First-principles data

According to PBEsol, TlInS (Cmcm, orthorhombic) has a volume per atom of 27 Å³ per atom.

At the PET-MAD-S 1.6 (machine-learned potential) level, Pb4GeSn3 (Amm2) (-2.4% biaxial strain in the (010) plane) shows a volume per atom of 36 Å³ per atom.